First-principles data

Al3 Cu1 Pt4 in P2/m was studied in DFT (r2SCAN), where its mean Pt-site bond distance (CN = 12) equals 2.730 Å.
Within DFT-PBEsol, Co4 Ni1 Pt3 in Pm is found to have a mean Pt-site bond distance (CN = 12) of 2.634 Å.